CdSe(0001̄)–Ti₂AlC interface by r2SCAN meta-GGA => specific interfacial energy -0.668 J m⁻²
BeTe(001)–HfGe₂ interface by r2SCAN meta-GGA => specific interfacial energy 0.364 J m⁻²